First-principles data

Q: What does SCAN+rVV10 give for MgGeTe2 [P4/mmm]?
A: The volume is 25.9 Å3/atom.